DFT results

The reaction O(surface) + Br2(g) → 2 Br(surface) + 1/2 O2(g) on initially bare tetragonal SrTiO3(001), TiO2-ended, after replacing 2.5 O per nm² by 2 Br each (1.21 nm² cell) was studied in HSE06//r2SCAN+rVV10 (remark: not checked against measurements; a rebuilt layer, which a real surface needn't reach), where its mean reaction energy (from zero up to this coverage) equals -0.28 eV.